Q: What does r2SCAN give for GaAl2InO6 in R3 (+0.75% shear strain between [1-100] and [0001]) (remark: doubtful)?
A: The hole effective mass (harmonic mean over directions) is 1.843 m_0.